First-principles data

- HCO adsorbed on Ru(10-15) precovered with 1.8 (Cp) per nm², 1.69 nm² cell: RPBE//rev-vdW-DF2 (remark: the same calculation in rev-vdW-DF2 missed its lab check on clean surfaces; the clean surface's cell may differ in width) weakening of adsorption relative to the clean surface (positive if weaker) 0.18 eV
- HI(ads) on Ir(111) with an initial acetylacetonate coverage of 3.1 per nm², 1.61 nm² cell, acac: acetylacetonate: optB88-vdW//rev-vdW-DF2 (remark: the same calculation in rev-vdW-DF2 missed its lab check on clean surfaces; an adsorbed state may be short-lived; the layer has a lower arrangement that the search missed; the search may have missed a lower arrangement of the layer; the clean surface was searched harder than the layer; the clean surface's cell may differ in width; it binds differently on the clean surface) weakening of adsorption relative to the clean surface (positive if weaker) 0.38 eV